Computed values

Calculations on Be2Hg2STe3 in Pmm2 (-3% biaxial strain in the (001) plane, other dimensions held) with vdW-DF2 (remark: without LO-TO splitting) yield an ω_max(Γ) of 470 cm-1.
With mBEEF, we obtain for Cu2 Li1 Se4 V1 in P-42m, No. 111 (remark: doubtful) a direction-averaged hole mass m_h (harmonic mean) of 0.725 mₑ.
With PBEsol, we obtain for In2SnSe5 in P1 a shear sound speed (polycrystalline) of 1.432 km/s and an elastic Debye temperature θ_D of 148.9 K.
With PET-MAD-S 1.6 (machine-learned potential), we obtain for In1 Na1 S2 in C2, No. 5 an E_form of -1.1 eV atom⁻¹.
With PBEsol, we obtain for SrGeF6 in Fm-3m an E_form of -3.1 eV atom⁻¹.
With PBEsol, we obtain for Al2 Co9 Ga1 in Immm, No. 71 a volumetric mass density of 8.228 g/cm3, an average nearest-neighbor distance of 2.413 angstrom, a cell parameter a of 3.958 angstrom, a unit cell dimension b of 5.616 angstrom, a lattice constant c of 11.88 angstrom and an average distance from Al to its 8 nearest neighbors of 2.430 angstrom.
With r2SCAN, we obtain for Cd3 Pb1 S4 in Cm, No. 8 (+3% biaxial strain in the (100) plane, other dimensions held) a calculated smallest direct gap of 2.004 eV.
With MACE-MPA-0 (machine-learned potential), we obtain for Al3 Cu1 Ni1 Rh1 in P4mm, No. 99 a bulk modulus K of 162 GPa.
Calculations on Ga3 In1 S2 Se1 Te1 in Cm, No. 8 with r²SCAN+D3(BJ) yield an E_form of -0.6 eV atom⁻¹.
Calculations on TiAs (titanium monoarsenide) in P63/mmc, No. 194 (+4.5% uniaxial strain along [11-20], other dimensions held) with HSE06 yield a calculated bandgap energy of 0.0 eV.
Calculations on NbTa2W3 in P2/m with r2SCAN yield an E_form of -0.1 eV atom⁻¹.
With r²SCAN0, we obtain for Na4ZnAs2 in R-3m (-1.6% biaxial strain in the (0001) plane) a calculated bandgap energy of 2.1 eV.
Experiment gives unstrained SnS2 (berndtite, P-3m1) a band gap of 2.1 eV. Calculations on SnS2 (stannic sulfide) in R-3m, No. 166 (+4.5% uniaxial strain along [1-100], other dimensions held) with mTASK yield a calculated bandgap energy of 2.1 eV.
With MS-B86bl, we obtain for Al2 Hg2 Sr1 in Fmmm, No. 69 a mean density of states in a window of roughly ±0.4 eV centred on E_F of 0.372 states/eV per atom.
Calculations on CrAuTe4 in P2/m with HSE06 (remark: not the ground state) yield an E_form of -0.3 eV atom⁻¹.
With MACE-MPA-0 (machine-learned potential), we obtain for Cd2 Mn1 Te3 in P63mc, No. 186 (remark: not the ground state) a Hill-averaged shear modulus G_H of 12.38 GPa, an E_VRH of 33.49 GPa, a C11 of 56.15 GPa, a C12 of 32.00 GPa, a C13 of 24.92 GPa and a C33 of 63.62 GPa.